DFT results

We ran r²SCAN on r²SCAN+rVV10 geometries on a surface O atom (bonded to Si, and to Zn of the adsorbate; 0.3 Å below the adsorbate-free surface's top heavy atom) beside the adsorbed product of the step O-SiMe3* + ZnEt2 → O-ZnEt* + SiMe3Et (earlier: SiMe3(NMe2) binds at O-H and loses NMe2 as HNMe2) on α-cristobalite SiO₂(101) surface with 4.9 single silanol groups per nm² (at a coverage of 0.61/nm²) (remark: the product may have lower forms) and found that its net Bader charge of the oxygen atom in the ground state is -1.48 e and its q_Bader(O) with the core hole (hole charge included) is -0.83 e.